We ran r2SCAN, harmonic on LuNbC2 (R-3m) and found that its frequency of the lowest-lying optic mode at the Brillouin-zone centre (r²SCAN, imaginary taken as negative) is 136 1/cm, its highest q = 0 phonon frequency from the analytic part of the r2SCAN dynamical matrix is 679 1/cm, its r2SCAN frequency of the softest cell-doubling mode (imaginary shown as negative) is 82 1/cm, its r2SCAN imaginary soft-mode frequency (most negative value, 0 if none) is 0 1/cm, its phonon cutoff frequency from r2SCAN is 679 1/cm and its average phonon frequency ⟨ω⟩ calculated with r2SCAN is 351 1/cm.

When Sn2As2Te5 (P-3m1) is calculated with r2SCAN+rVV10, harmonic, the frequency of the lowest-lying optic mode at the Brillouin-zone centre (r²SCAN, imaginary taken as negative) is -53 1/cm, the highest q = 0 phonon frequency from the analytic part of the r2SCAN dynamical matrix is 177 1/cm, the r2SCAN frequency of the softest cell-doubling mode (imaginary shown as negative) is -3 1/cm, the r2SCAN imaginary soft-mode frequency (most negative value, 0 if none) is -53 1/cm and the phonon cutoff frequency from r2SCAN is 179 1/cm.

When Sr2ScNbO6 (P21/c) is calculated with r2SCAN, harmonic, the frequency of the lowest-lying optic mode at the Brillouin-zone centre (r²SCAN, imaginary taken as negative) is 81 1/cm, the highest q = 0 phonon frequency from the analytic part of the r2SCAN dynamical matrix is 813 1/cm, the r2SCAN frequency of the softest cell-doubling mode (imaginary shown as negative) is 67 1/cm, the r2SCAN imaginary soft-mode frequency (most negative value, 0 if none) is 0 1/cm, the phonon cutoff frequency from r2SCAN is 813 1/cm and the average phonon frequency ⟨ω⟩ calculated with r2SCAN is 314 1/cm.

We ran r2SCAN+rVV10, harmonic on P2H (C2/m) and found that its frequency of the lowest-lying optic mode at the Brillouin-zone centre (r²SCAN, imaginary taken as negative) is 84 1/cm, its highest q = 0 phonon frequency from the analytic part of the r2SCAN dynamical matrix is 2319 1/cm, its r2SCAN frequency of the softest cell-doubling mode (imaginary shown as negative) is 42 1/cm, its r2SCAN imaginary soft-mode frequency (most negative value, 0 if none) is 0 1/cm, its phonon cutoff frequency from r2SCAN is 2321 1/cm and its average phonon frequency ⟨ω⟩ calculated with r2SCAN is 592 1/cm.

When La2Rh2Ge (C2/c) is calculated with r2SCAN, harmonic, the frequency of the lowest-lying optic mode at the Brillouin-zone centre (r²SCAN, imaginary taken as negative) is 50 1/cm, the highest q = 0 phonon frequency from the analytic part of the r2SCAN dynamical matrix is 197 1/cm, the r2SCAN frequency of the softest cell-doubling mode (imaginary shown as negative) is 26 1/cm, the r2SCAN imaginary soft-mode frequency (most negative value, 0 if none) is 0 1/cm, the phonon cutoff frequency from r2SCAN is 198 1/cm and the average phonon frequency ⟨ω⟩ calculated with r2SCAN is 102 1/cm.

We ran r2SCAN, harmonic on Ag2SiP2 (I-42d) (element: Ag) and found that its frequency of the lowest-lying optic mode at the Brillouin-zone centre (r²SCAN, imaginary taken as negative) is 41 1/cm, its highest q = 0 phonon frequency from the analytic part of the r2SCAN dynamical matrix is 509 1/cm, its r2SCAN frequency of the softest cell-doubling mode (imaginary shown as negative) is 31 1/cm, its r2SCAN imaginary soft-mode frequency (most negative value, 0 if none) is 0 1/cm, its phonon cutoff frequency from r2SCAN is 527 1/cm and its average phonon frequency ⟨ω⟩ calculated with r2SCAN is 220 1/cm.

When GdAuTe2 (P-421m) is calculated with r2SCAN, harmonic, the frequency of the lowest-lying optic mode at the Brillouin-zone centre (r²SCAN, imaginary taken as negative) is 21 1/cm, the highest q = 0 phonon frequency from the analytic part of the r2SCAN dynamical matrix is 159 1/cm, the r2SCAN frequency of the softest cell-doubling mode (imaginary shown as negative) is 13 1/cm, the r2SCAN imaginary soft-mode frequency (most negative value, 0 if none) is 0 1/cm, the phonon cutoff frequency from r2SCAN is 174 1/cm and the average phonon frequency ⟨ω⟩ calculated with r2SCAN is 85 1/cm.

We ran r2SCAN, harmonic on CdSnGeAsP (P1) (element: Cd) and found that its frequency of the lowest-lying optic mode at the Brillouin-zone centre (r²SCAN, imaginary taken as negative) is 39 1/cm, its highest q = 0 phonon frequency from the analytic part of the r2SCAN dynamical matrix is 325 1/cm, its phonon cutoff frequency from r2SCAN is 329 1/cm, its average phonon frequency ⟨ω⟩ calculated with r2SCAN is 161 1/cm, its edge wavenumber ratio ν_high/ν_low for the first gap in the r2SCAN lattice vibration spectrum (1 in the absence of a gap) is 1.09 and its DFT-r2SCAN zero point energy is 29.9 meV per atom.

When ZrSnO4 (P2/c) is calculated with r2SCAN, harmonic, the frequency of the lowest-lying optic mode at the Brillouin-zone centre (r²SCAN, imaginary taken as negative) is 134 1/cm, the highest q = 0 phonon frequency from the analytic part of the r2SCAN dynamical matrix is 750 1/cm, the r2SCAN frequency of the softest cell-doubling mode (imaginary shown as negative) is 71 1/cm, the r2SCAN imaginary soft-mode frequency (most negative value, 0 if none) is 0 1/cm, the phonon cutoff frequency from r2SCAN is 757 1/cm and the average phonon frequency ⟨ω⟩ calculated with r2SCAN is 370 1/cm.

We ran r2SCAN, harmonic on La2Al7 (P-3m1) and found that its frequency of the lowest-lying optic mode at the Brillouin-zone centre (r²SCAN, imaginary taken as negative) is 99 1/cm, its highest q = 0 phonon frequency from the analytic part of the r2SCAN dynamical matrix is 329 1/cm, its r2SCAN frequency of the softest cell-doubling mode (imaginary shown as negative) is 75 1/cm, its r2SCAN imaginary soft-mode frequency (most negative value, 0 if none) is 0 1/cm, its phonon cutoff frequency from r2SCAN is 340 1/cm and its average phonon frequency ⟨ω⟩ calculated with r2SCAN is 196 1/cm.

We ran r2SCAN, harmonic on Mg2HgZnS4 (I-42m) (element: Zn) and found that its frequency of the lowest-lying optic mode at the Brillouin-zone centre (r²SCAN, imaginary taken as negative) is 50 1/cm, its highest q = 0 phonon frequency from the analytic part of the r2SCAN dynamical matrix is 349 1/cm, its r2SCAN frequency of the softest cell-doubling mode (imaginary shown as negative) is 36 1/cm, its r2SCAN imaginary soft-mode frequency (most negative value, 0 if none) is 0 1/cm, its phonon cutoff frequency from r2SCAN is 399 1/cm and its average phonon frequency ⟨ω⟩ calculated with r2SCAN is 214 1/cm.

We ran r2SCAN, harmonic on Ti4CO5 (C2) and found that its frequency of the lowest-lying optic mode at the Brillouin-zone centre (r²SCAN, imaginary taken as negative) is 175 1/cm, its highest q = 0 phonon frequency from the analytic part of the r2SCAN dynamical matrix is 770 1/cm, its r2SCAN frequency of the softest cell-doubling mode (imaginary shown as negative) is 128 1/cm, its r2SCAN imaginary soft-mode frequency (most negative value, 0 if none) is 0 1/cm, its phonon cutoff frequency from r2SCAN is 770 1/cm and its average phonon frequency ⟨ω⟩ calculated with r2SCAN is 375 1/cm.

When Nb3Rh (Pm-3n) is calculated with r2SCAN, harmonic, the frequency of the lowest-lying optic mode at the Brillouin-zone centre (r²SCAN, imaginary taken as negative) is 110 1/cm, the highest q = 0 phonon frequency from the analytic part of the r2SCAN dynamical matrix is 299 1/cm, the r2SCAN frequency of the softest cell-doubling mode (imaginary shown as negative) is 79 1/cm, the r2SCAN imaginary soft-mode frequency (most negative value, 0 if none) is 0 1/cm, the phonon cutoff frequency from r2SCAN is 299 1/cm and the average phonon frequency ⟨ω⟩ calculated with r2SCAN is 165 1/cm.

We ran r2SCAN, harmonic on CaLaN4 (C2) and found that its frequency of the lowest-lying optic mode at the Brillouin-zone centre (r²SCAN, imaginary taken as negative) is 139 1/cm, its highest q = 0 phonon frequency from the analytic part of the r2SCAN dynamical matrix is 1477 1/cm, its r2SCAN frequency of the softest cell-doubling mode (imaginary shown as negative) is 55 1/cm, its r2SCAN imaginary soft-mode frequency (most negative value, 0 if none) is 0 1/cm, its phonon cutoff frequency from r2SCAN is 1477 1/cm and its average phonon frequency ⟨ω⟩ calculated with r2SCAN is 374 1/cm.

When Sr3TaAs3O (Pnma) is calculated with r2SCAN, harmonic, the frequency of the lowest-lying optic mode at the Brillouin-zone centre (r²SCAN, imaginary taken as negative) is 25 1/cm, the highest q = 0 phonon frequency from the analytic part of the r2SCAN dynamical matrix is 674 1/cm, the r2SCAN frequency of the softest cell-doubling mode (imaginary shown as negative) is 19 1/cm, the r2SCAN imaginary soft-mode frequency (most negative value, 0 if none) is 0 1/cm, the phonon cutoff frequency from r2SCAN is 692 1/cm and the average phonon frequency ⟨ω⟩ calculated with r2SCAN is 171 1/cm.

We ran r2SCAN, harmonic on SrZn5 (P6/mmm) and found that its frequency of the lowest-lying optic mode at the Brillouin-zone centre (r²SCAN, imaginary taken as negative) is 94 1/cm, its highest q = 0 phonon frequency from the analytic part of the r2SCAN dynamical matrix is 213 1/cm, its r2SCAN frequency of the softest cell-doubling mode (imaginary shown as negative) is 53 1/cm, its r2SCAN imaginary soft-mode frequency (most negative value, 0 if none) is 0 1/cm, its phonon cutoff frequency from r2SCAN is 222 1/cm and its average phonon frequency ⟨ω⟩ calculated with r2SCAN is 122 1/cm.